[r2SCAN+rVV10//rev-vdW-DF2] CHC* dissociation into CH* and C* on the Al-terminated Al3Ta(110) surface (remark: not checked against measurements): reaction energy (each species adsorbed separately) = 0.86 eV
[RPBE//rev-vdW-DF2] orthorhombic zirconium disilicide (ZrSi2) (space group Cmcm, no. 63), (011)-oriented surface, outer planes as cut: Si/Si/Zr/Si2 at depths of 0.0/0.4/0.6/1.1 Å, axes: 3.7 × 14.8 × 3.7 Å (remark: not checked against measurements; the surface reconstructs far from this termination): work function = 4.2 eV [measured: ZrSi2 (Cmcm): work function = 3.9 eV]
[PBEsol + non-self-consistent spin-orbit coupling on rescaled r2SCAN geometries] RuSi (space group Pm-3m) (remark: not checked against measurements): bulk ballistic conductance per area at 300 K (along [001]) = 0.439 ×10¹⁵ S/m²
[r2SCAN+rVV10//rev-vdW-DF2] CH3CCH* dissociation to CH3CC* and H* on the Mo/N termination of β-Mo2N(001) (remark: the same calculation in rev-vdW-DF2 missed its lab check): activation barrier from the adsorbed reactant = 0.47 eV, energy of the transition state relative to the gas-phase reactant = -2.54 eV
[rev-vdW-DF2] formation of Al(N(CH3)2)2* and Cl* from Al(N(CH3)2)2Cl* on the Al-terminated (001) facet of θ-phase CuAl2 (remark: this method puts whole depositions too far uphill): reaction energy (each species adsorbed separately) = 0.48 eV
[RPBE + transition-state theory with a kT/h prefactor] unsaturated Si bond (backing atoms Ge, Ge, Si) in the vicinity of the boundary between HfO2/SiO2 and Si0.75Ge0.25(001) constrained to the Si in-plane lattice parameter, 0.6 Å into the Si0.75Ge0.25 from interface 4, the lower (001) face of Si0.75Ge0.25 against SiO2, total charge 0, reaction: Si-H → bare Si + H on a nearby anion (remark: one path at one site in one model; the same calculation in HSE06 missed its lab check): log10 of the zero-point-corrected forward rate per second (at 125 °C) = -14.2, log10 of the zero-point-corrected forward rate per second (at 400 °C) = -2.9
[DD-PBE0 on HSE06 geometries] monoclinic hafnium(IV) oxide (space group P2_1/c, no. 14), pair made of aluminum incorporated on the hafnium sublattice and the oxygen vacancy, charge +2, spin 1/2, on the O site with 3 Hf at a mean 2.08 Å, about C1 symmetry, nucleus: Hf with 6 O at 2.02 to 2.18 Å, 2.13 Å from the atom with the most spin: net spin on the atom (in its Voronoi cell) = -0.014 electrons
[r2SCAN+rVV10] porous organosilicate glass (SiCOH) with two methyl groups to three Si (modelled as Si27C18O45H54), reaction Si-O + H2 → Si-H + H-O of one molecule with one Si-O bond, at one 1.64 Å bond picked for a low transition state and for a low product, with the attacked Si bonded to 3 O and 1 C, and the leaving O to 2 Si at an angle of 128° to the bond, at the transition state (remark: the glass is a bond-switching model): Bader charge of the attacked Si = 3.07 e, Bader charge of the leaving O = -1.56 e, Bader charge of the molecule's attacking H = -0.61 e, Bader charge of the transferred H = 0.60 e
[r2SCAN+rVV10] H-precovered GaN(0001), reaction CH3(g) + H* → CH4(g) (abstraction by a radical) at a surface Ga atom, θ_H = 0.75 ML, cell area 1.05 nm² (remark: not checked against measurements): adsorption energy before reaction (negative if bound) = -0.90 eV, reaction energy (from the separated reactants to the separated products) = -1.11 eV, reaction energy (from the separated reactants to the adsorbed products, before desorption) = -1.47 eV, desorption energy of the gaseous product = 0.36 eV
[r2SCAN-D4//ωB97X-D3(BJ)] gaseous Al(tBu), name: (tert-butyl)aluminium (remark: this method's mean absolute error is over its lab check's limit): vertical ionization energy = 7.01 eV
[HISS] interstitial O in amorphous In-Ga oxide (In:Ga = 1:5), at a site where it rests at charge 0 as a peroxide ion, with O bonded to Ga at 2.00 Å, Ga at 2.02 Å, and O bonded to Ga at 1.86 Å, In at 2.52 Å (remark: a learned potential made the glass; not checked against measurements, and a related check on crystals missed; one site in one model): transition level below conduction band (0/-2) = 1.51 eV, transition level above valence band (0/-2) = 2.76 eV
[B2GP-PLYP-D3(BJ)//ωB97X-D3(BJ)] gas-phase electron-impact dissociative ionization Fe(C4H6)(CO)2 + e⁻ → CO⁺ + Fe(C4H6)(CO) + 2e⁻, ligand: butadiene (remark: not checked against measurements; a ground state's spin is unsure; spin-contaminated): thermochemical threshold energy at 0 K = 15.15 eV